optB88-vdW//rev-vdW-DF2 gives SiCl3N(CH3)2* → N(CH3)2* + SiCl3* on Si-terminated TaSi2(10-12) (remark: not checked against measurements) a reaction energy with each species adsorbed separately of -0.77 eV. r²SCAN+rVV10 gives the ligand transfer F* + AlCl(CH3)2 → CH3* + AlFCl(CH3), which hands CH3 to a top Hf atom (originally bonded to 6 F) on amorphous HfOF2 (simulation cell with a 1.39 nm² cross-section parallel to the surface) (remark: one site of one small amorphous model) a ZPVE correction to the activation barrier from the adsorbed state of 0.00 eV, a zero-point vibrational energy correction to the TS energy, with separated reactants as the zero of energy of 0.05 eV, a ZPE contribution to the adsorption energy of the unreacted adsorbed state of 0.05 eV and a difference in zero-point vibrational energy between the separated products and the separated reactants of -0.02 eV. scalar-relativistic LDA predicts that an isolated N⁰–Fe⁰ atom pair (lowest-energy state found, zero impact parameter, as a function of c.m. collision energy) (remark: not checked against measurements) has a closest-approach distance at 1 eV of 1.139 Å, a closest-approach distance at 3 eV of 1.102 Å, a closest-approach distance at 10 eV of 1.012 Å, a closest-approach distance at 30 eV of 0.875 Å, a closest-approach distance at 100 eV of 0.695 Å and a closest-approach distance at 300 eV of 0.534 Å. r2SCAN gives a free-standing 0.95 nm diameter [010] nanowire of TiSi2 [Fddd] (with a the shortest axis and c the longest, 42 atoms per repeat, as Ti14Si28) (remark: partly reconstructed from the ideal cut) an average relaxation-induced bond strain with respect to the ideal as-cut geometry of -1.1 % and a maximum internuclear distance across the wire of 9.0 Å.